Calculated properties

At the HSE level, Ca on Al's site next to Cl on O's site in α-Al2O3 (R-3c) (in its lowest form at each charge) (remark: not checked against measurements) shows a change in defect formation energy at -1.5% volumetric strain under hydrostatic deformation, charge state 0 of 542 meV, a change in defect formation energy at +1.5% volumetric strain under hydrostatic deformation, charge state 0 of -533 meV, a change in defect formation energy at -2% biaxial strain in the (001) plane for charge state 0 of 1349 meV, a change in defect formation energy at +2% biaxial strain in the (001) plane for charge state 0 of -1298 meV, a change in defect formation energy at -1% strain under uniaxial stress along [100] for charge state 0, most favorable orientation of 206 meV and a change in defect formation energy at +1% strain under uniaxial stress along [100] for charge state 0, most favorable orientation of -250 meV. At the HSE level, the La–Ta complex (La_Hf–Ta_Hf) in ordered Hf0.5Zr0.5O2 (#7) (alloy with ordered site occupancies, energetically preferred defect structure taken separately for each charge) (remark: the supercell may bias an open shell's anisotropy; not checked against measurements) shows a change in defect formation energy at -1.5% volumetric strain under hydrostatic deformation, charge state -1, Fermi level at the VBM of 268 meV, a change in defect formation energy at +1.5% volumetric strain under hydrostatic deformation, charge state -1, Fermi level at the VBM of -253 meV, a strain-induced shift in formation energy under -2% in-plane biaxial strain on (001), q = -1, EF = E_VBM of 414 meV, a strain-induced shift in formation energy under +2% in-plane biaxial strain on (001), q = -1, EF = E_VBM of -397 meV, a formation energy change ΔE_form at the VBM for defect charge -1 (uniaxial stress ∥ [100], -1% strain) of 31 meV and a formation energy change ΔE_form at the VBM for defect charge -1 (uniaxial stress ∥ [100], +1% strain) of -33 meV.